First-principles data

Within RPBE on r2SCAN geometries, vacancy-assisted palladium migration in hexagonal tantalum disilicide (TaSi$_2$) (P6$_2$22) (at a Si lattice site with a paired Si vacancy, rich limits bounded by the pure elements or by spontaneously forming vacancies, no competing compounds included) (remark: the same calculation in r2SCAN missed its lab check; diffusion in real samples may be far faster) is found to have a diffusion activation energy at the equilibrium vacancy concentration under Ta-rich conditions of 1.88 eV and a diffusion activation energy at the equilibrium vacancy concentration under Si-rich conditions of 2.55 eV. Within r2SCAN meta-GGA, vacancy-assisted cobalt migration in cubic rhodium aluminide (RhAl) (Pm-3m) (at a Rh lattice site with a paired Rh vacancy, rich limits bounded by the pure elements or by spontaneously forming vacancies, no competing compounds included) (remark: this method missed its lab check; an upper bound; diffusion in real samples may be far faster) is found to have a diffusion activation energy at the equilibrium vacancy concentration under Rh-rich conditions of 5.40 eV and a diffusion activation energy at the equilibrium vacancy concentration under Al-rich conditions of 3.62 eV. Vacancy-assisted silicon migration in tetragonal Ru$_2$Al$_3$ (I4/mmm) (solute Si substituted for Ru plus an Ru vacancy as the starting pair, whose minimum-energy configuration has Si on the Al site, rich conditions bounded by the pure elements or by vacancies forming spontaneously, ignoring competing phases) was studied in PBEsol on r2SCAN geometries (remark: the same calculation in r2SCAN missed its lab check; may not be converged with the cell's size; an upper bound; diffusion in real samples may be far faster), where its diffusion activation energy at the equilibrium vacancy concentration under Ru-rich conditions equals 4.46 eV and its diffusion activation energy at the equilibrium vacancy concentration under Al-rich conditions equals 2.78 eV. Within PBEsol on r2SCAN geometries, vacancy-assisted yttrium migration in cubic wolfram (W) (Pm-3n) (substitutional on the W site, paired with V_W) (remark: the same calculation in r2SCAN missed its lab check on differences between solutes) is found to have an E$_a$ for diffusion, equilibrium c$_v$ of 5.84 eV and an extrinsic diffusion activation energy (fixed vacancy concentration) of 2.08 eV. Within PBEsol on r2SCAN geometries, vacancy-assisted yttrium migration in cubic platinum dialuminide (PtAl$_2$) (Fm-3m) (at an Al lattice site with a paired Al vacancy, rich limits bounded by the pure elements or by spontaneously forming vacancies, no competing compounds included) (remark: the same calculation in r2SCAN missed its lab check; may not be converged with the cell's size; diffusion in real samples may be far faster) is found to have a diffusion activation energy at the equilibrium vacancy concentration under Pt-rich conditions of 1.58 eV and a diffusion activation energy at the equilibrium vacancy concentration under Al-rich conditions of 2.88 eV. Within PBEsol on r2SCAN geometries, vacancy-assisted osmium migration in cubic nickel monoaluminide (NiAl) (Pm-3m) (at a Ni lattice site with a paired Ni vacancy, rich limits bounded by the pure elements or by spontaneously forming vacancies, no competing compounds included) (remark: the same calculation in r2SCAN missed its lab check; diffusion in real samples may be far faster) is found to have a diffusion activation energy at the equilibrium vacancy concentration under Ni-rich conditions of 4.81 eV and a diffusion activation energy at the equilibrium vacancy concentration under Al-rich conditions of 3.69 eV. Within optB86b-vdW on r2SCAN geometries, Bi migration by the vacancy mechanism in Hf (P63/mmc) (on Hf's site, paired with a vacancy of Hf) (remark: the same calculation in r2SCAN missed its lab check on differences between solutes) is found to have an E$_a$ for diffusion, equilibrium c$_v$ of 2.81 eV and an extrinsic diffusion activation energy (fixed vacancy concentration) of 0.49 eV. Within PBEsol on r2SCAN geometries, vacancy-assisted sodium migration in cubic ruthenium monosilicide (RuSi) (Pm-3m) (at a Ru lattice site with a paired Ru vacancy, rich limits bounded by the pure elements or by spontaneously forming vacancies, no competing compounds included) (remark: the same calculation in r2SCAN missed its lab check; an upper bound; sensitive to the numerical settings; diffusion in real samples may be far faster) is found to have a diffusion activation energy at the equilibrium vacancy concentration under Ru-rich conditions of 5.00 eV and a diffusion activation energy at the equilibrium vacancy concentration under Si-rich conditions of 4.08 eV. Within RPBE on r2SCAN geometries, vacancy-assisted potassium migration in cubic scandium trialuminide (Al$_3$Sc) (Pm-3m) (at an Al lattice site with a paired Al vacancy, rich limits bounded by the pure elements or by spontaneously forming vacancies, no competing compounds included) (remark: the same calculation in r2SCAN missed its lab check; diffusion in real samples may be far faster) is found to have a diffusion activation energy at the equilibrium vacancy concentration under Al-rich conditions of 2.12 eV and a diffusion activation energy at the equilibrium vacancy concentration under Sc-rich conditions of 1.54 eV. Vacancy-assisted palladium migration in cubic zirconium monocarbide (ZrC) (Fm-3m) (at a Zr lattice site with a paired Zr vacancy, rich limits bounded by the pure elements or by spontaneously forming vacancies, no competing compounds included) was studied in optB86b-vdW on r2SCAN geometries (remark: the same calculation in r2SCAN missed its lab check; a lower path may be missing; diffusion in real samples may be far faster), where its diffusion activation energy at the equilibrium vacancy concentration under Zr-rich conditions equals 9.54 eV and its diffusion activation energy at the equilibrium vacancy concentration under C-rich conditions equals 8.35 eV. Within r2SCAN meta-GGA, Ge migration by the vacancy mechanism in V2N (P-31m) (on V's site, paired with a vacancy of V, rich limits set by the pure elements or spontaneous vacancies, ignoring other compounds) (remark: this method missed its lab check; diffusion in real samples may be far faster) is found to have a diffusion activation energy at the equilibrium vacancy concentration under V-rich conditions of 4.91 eV and a diffusion activation energy at the equilibrium vacancy concentration under N-rich conditions of 3.27 eV. Vacancy-assisted yttrium migration in trigonal tantalum heminitride (Ta$_2$N) (P-31m) (at a Ta lattice site with a paired Ta vacancy, rich limits bounded by the pure elements or by spontaneously forming vacancies, no competing compounds included) was studied in RPBE on r2SCAN geometries (remark: the same calculation in r2SCAN missed its lab check; diffusion in real samples may be far faster), where its diffusion activation energy at the equilibrium vacancy concentration under Ta-rich conditions equals 5.64 eV and its diffusion activation energy at the equilibrium vacancy concentration under N-rich conditions equals 4.47 eV. Within PBEsol on r2SCAN geometries, vacancy-assisted tantalum migration in hexagonal titanium silicocarbide (Ti$_3$SiC$_2$) (P6$_3$/mmc) (initial configuration Ta on Si site plus V(Si), ground-state pair has Ta shifted to the Ti site) (remark: the same calculation in r2SCAN missed its lab check; diffusion in real samples may be far faster) is found to have a Q with thermal equilibrium vacancies (relative to bulk Si) of 3.51 eV. Within r2SCAN meta-GGA, vacancy-assisted bismuth migration in cubic aluminium (Al) (Fm-3m) (substitutional on the Al site, paired with V_Al) (remark: this method missed its lab check on differences between solutes) is found to have an E$_a$ for diffusion, equilibrium c$_v$ of 1.03 eV and an extrinsic diffusion activation energy (fixed vacancy concentration) of 0.30 eV. Ca migration by the vacancy mechanism in TiSi2 (Fddd) (on Si's site, paired with a vacancy of Si, axes a < b < c, rich limits set by the pure elements or spontaneous vacancies, ignoring other compounds) was studied in PBEsol on r2SCAN geometries (remark: the same calculation in r2SCAN missed its lab check; diffusion in real samples may be far faster), where its diffusion activation energy at the equilibrium vacancy concentration under Ti-rich conditions equals 2.29 eV and its diffusion activation energy at the equilibrium vacancy concentration under Si-rich conditions equals 3.30 eV. Within r2SCAN meta-GGA, Nb migration by the vacancy mechanism in HfN (Fm-3m) (on Hf's site, paired with a vacancy of Hf, rich limits set by the pure elements or spontaneous vacancies, ignoring other compounds) (remark: this method missed its lab check; diffusion in real samples may be far faster) is found to have a diffusion activation energy at the equilibrium vacancy concentration under Hf-rich conditions of 5.42 eV and a diffusion activation energy at the equilibrium vacancy concentration under N-rich conditions of 4.53 eV. Within r2SCAN meta-GGA, Sb migration by the vacancy mechanism in Ti2AlC (P63/mmc) (on Al's site, paired with a vacancy of Al) (remark: this method missed its lab check; diffusion in real samples may be far faster) is found to have a Q with thermal equilibrium vacancies (relative to bulk Al) of 3.70 eV. Vacancy-assisted lanthanum migration in hexagonal vanadium aluminium carbide (V$_2$AlC) (P6$_3$/mmc) (substitutional on the Al site, paired with V_Al) was studied in RPBE on r2SCAN geometries (remark: the same calculation in r2SCAN missed its lab check; may not be converged with the cell's size; diffusion in real samples may be far faster), where its Q with thermal equilibrium vacancies (relative to bulk Al) equals 2.67 eV. Within RPBE on r2SCAN geometries, vacancy-assisted cadmium migration in orthorhombic iridium monosilicide (IrSi) (Pnma) (Si sublattice, paired with V_Si, lattice parameters b < a < c, rich limits at the elemental references or the onset of spontaneous vacancy formation, other compounds not considered) (remark: the same calculation in r2SCAN missed its lab check; an upper bound; diffusion in real samples may be far faster) is found to have a diffusion activation energy at the equilibrium vacancy concentration under Ir-rich conditions of 2.78 eV and a diffusion activation energy at the equilibrium vacancy concentration under Si-rich conditions of 4.11 eV. Within RPBE on r2SCAN geometries, vacancy-assisted rhenium migration in hexagonal molybdenum monocarbide (MoC) (P-6m2) (at a Mo lattice site with a paired Mo vacancy, rich limits bounded by the pure elements or by spontaneously forming vacancies, no competing compounds included) (remark: the same calculation in r2SCAN missed its lab check; a structure wasn't relaxed in its final electronic state; diffusion in real samples may be far faster) is found to have a diffusion activation energy at the equilibrium vacancy concentration under Mo-rich conditions of 8.68 eV and a diffusion activation energy at the equilibrium vacancy concentration under C-rich conditions of 8.31 eV. Vacancy-assisted yttrium migration in orthorhombic titanium monosilicide (TiSi) (Pnma) (on the Ti site, paired with a V_Ti, axes b < c < a, rich limits from the pure elements or spontaneous vacancy formation, competing phases ignored) was studied in PBEsol on r2SCAN geometries (remark: the same calculation in r2SCAN missed its lab check; diffusion in real samples may be far faster), where its diffusion activation energy at the equilibrium vacancy concentration under Ti-rich conditions equals 6.71 eV and its diffusion activation energy at the equilibrium vacancy concentration under Si-rich conditions equals 5.00 eV. Within optB86b-vdW on r2SCAN geometries, vacancy-assisted palladium migration in cubic purple gold (AuAl$_2$) (Fm-3m) (at an Al lattice site with a paired Al vacancy, rich limits bounded by the pure elements or by spontaneously forming vacancies, no competing compounds included) (remark: the same calculation in r2SCAN missed its lab check; diffusion in real samples may be far faster) is found to have a diffusion activation energy at the equilibrium vacancy concentration under Au-rich conditions of 1.85 eV and a diffusion activation energy at the equilibrium vacancy concentration under Al-rich conditions of 2.51 eV. Ga migration by the vacancy mechanism in TaC (Fm-3m) (on C's site, paired with a vacancy of C, rich limits set by the pure elements or spontaneous vacancies, ignoring other compounds) was studied in optB86b-vdW on r2SCAN geometries (remark: the same calculation in r2SCAN missed its lab check; diffusion in real samples may be far faster), where its diffusion activation energy at the equilibrium vacancy concentration under Ta-rich conditions equals 3.30 eV and its diffusion activation energy at the equilibrium vacancy concentration under C-rich conditions equals 3.89 eV. Vacancy-assisted tin migration in trigonal Ni$_2$Al$_3$ (P-3m1) (at an Al lattice site with a paired Al vacancy, rich limits bounded by the pure elements or by spontaneously forming vacancies, no competing compounds included) was studied in r2SCAN meta-GGA (remark: this method missed its lab check; an upper bound; diffusion in real samples may be far faster), where its diffusion activation energy at the equilibrium vacancy concentration under Ni-rich conditions equals 2.83 eV and its diffusion activation energy at the equilibrium vacancy concentration under Al-rich conditions equals 3.90 eV. Within RPBE on r2SCAN geometries, vacancy-assisted cadmium migration in cubic hafnium monocarbide (HfC) (Fm-3m) (at a Hf lattice site with a paired Hf vacancy, rich limits bounded by the pure elements or by spontaneously forming vacancies, no competing compounds included) (remark: the same calculation in r2SCAN missed its lab check; a lower resting form isn't counted; a lower path may be missing; diffusion in real samples may be far faster) is found to have a diffusion activation energy at the equilibrium vacancy concentration under Hf-rich conditions of 9.02 eV and a diffusion activation energy at the equilibrium vacancy concentration under C-rich conditions of 7.90 eV. Fe migration by the vacancy mechanism in TiTaN2 (I41/amd) (an ordered alloy, on N's site, paired with a vacancy of N) was studied in optB86b-vdW on r2SCAN geometries (remark: the same calculation in r2SCAN missed its lab check; diffusion in real samples may be far faster), where its activation energy for diffusion including the vacancy formation energy relative to N$_2$ equals 4.31 eV. Vacancy-assisted rhenium migration in orthorhombic zirconium disilicide (ZrSi$_2$) (Cmcm) (on Zr's site, paired with a Zr vacancy, axes c < a < b, rich limits from the pure elements or spontaneous vacancy formation, competing phases ignored) was studied in optB86b-vdW on r2SCAN geometries (remark: the same calculation in r2SCAN missed its lab check; an upper bound; diffusion in real samples may be far faster), where its diffusion activation energy at the equilibrium vacancy concentration under Zr-rich conditions equals 7.09 eV and its diffusion activation energy at the equilibrium vacancy concentration under Si-rich conditions equals 5.08 eV. Vacancy-assisted chromium migration in cubic trinickel silicide (Ni$_3$Si) (Pm-3m) (at a Ni lattice site with a paired Ni vacancy, rich limits bounded by the pure elements or by spontaneously forming vacancies, no competing compounds included) was studied in optB86b-vdW on r2SCAN geometries (remark: the same calculation in r2SCAN missed its lab check; an upper bound; diffusion in real samples may be far faster), where its diffusion activation energy at the equilibrium vacancy concentration under Ni-rich conditions equals 2.48 eV and its diffusion activation energy at the equilibrium vacancy concentration under Si-rich conditions equals 1.88 eV. Vacancy-assisted osmium migration in cubic titanium monocarbide (TiC) (Fm-3m) (at a C lattice site with a paired C vacancy, rich limits bounded by the pure elements or by spontaneously forming vacancies, no competing compounds included) was studied in RPBE on r2SCAN geometries (remark: the same calculation in r2SCAN missed its lab check; an upper bound; diffusion in real samples may be far faster), where its diffusion activation energy at the equilibrium vacancy concentration under Ti-rich conditions equals 0.98 eV and its diffusion activation energy at the equilibrium vacancy concentration under C-rich conditions equals 1.48 eV. Within optB86b-vdW on r2SCAN geometries, vacancy-assisted platinum migration in cubic niobium(IV) carbide (NbC) (Fm-3m) (at a C lattice site with a paired C vacancy, rich limits bounded by the pure elements or by spontaneously forming vacancies, no competing compounds included) (remark: the same calculation in r2SCAN missed its lab check; diffusion in real samples may be far faster) is found to have a diffusion activation energy at the equilibrium vacancy concentration under Nb-rich conditions of 3.09 eV and a diffusion activation energy at the equilibrium vacancy concentration under C-rich conditions of 3.22 eV. Within optB86b-vdW on r2SCAN geometries, vacancy-assisted lithium migration in cubic nickel disilicide (NiSi$_2$) (Fm-3m) (at a Si lattice site with a paired Si vacancy, rich limits bounded by the pure elements or by spontaneously forming vacancies, no competing compounds included) (remark: the same calculation in r2SCAN missed its lab check; may not be converged with the cell's size; an upper bound; diffusion in real samples may be far faster) is found to have a diffusion activation energy at the equilibrium vacancy concentration under Ni-rich conditions of 1.58 eV and a diffusion activation energy at the equilibrium vacancy concentration under Si-rich conditions of 2.07 eV. Vacancy-assisted platinum migration in hexagonal tantalum mononitride (TaN) (P-62m) (at a Ta lattice site with a paired Ta vacancy, rich limits bounded by the pure elements or by spontaneously forming vacancies, no competing compounds included) was studied in r2SCAN meta-GGA (remark: this method missed its lab check; may not be converged with the cell's size; diffusion in real samples may be far faster), where its diffusion activation energy at the equilibrium vacancy concentration under Ta-rich conditions equals 6.23 eV and its diffusion activation energy at the equilibrium vacancy concentration under N-rich conditions equals 3.53 eV.